Within r²SCAN+rVV10, BiSbSeTe2 [Cm] (remark: doubtful: it includes the strain energy of another functional's geometry) is found to have a heat of formation of -0.25 eV/atom.
Within DFT-PBE, CuPt-ordered Ga2PAs [R3m] is found to have a heat of formation of -0.38 eV/atom.